First-principles data

Within PBEsol, AlSbP2Br2 (P2/m) is found to have an average nearest-neighbor distance at the 4-coordinate Br site of 2.882 Å.